Compound & Symmetry & Functional & K$_{HSE06}$ [GPa] & Shear modulus (HSE06) [GPa] & Young's modulus E from the HSE06 hybrid functional [GPa] \\
\hline
MgMoO$_3$ & P-1 & hybrid DFT (HSE06) & 183 & 92 & 237 \\
Nd$_2$O$_2$Se & P-3m1 & hybrid DFT (HSE06) & 107 & 58 & 148 \\